With PBEsol, we obtain for rhombohedral Mn$_2$NF in R-3m (remark: not the ground state) a volume of 10.1 Å³ per atom.

With PBE, we obtain for Ge2Si in C2/m (+0.5% biaxial strain in the (001) plane) a volume of 22.8 Å³ per atom.

Calculations on monoclinic HfZrO$_4$ in Pc (+0.8% isotropic strain within the (001) plane) with r²SCAN yield a volume of 11.3 Å³ per atom.

With vdW-DF-cx, we obtain for tetragonal CaNi$_2$Si$_2$ in I4/mmm a volume of 15.0 Å³ per atom.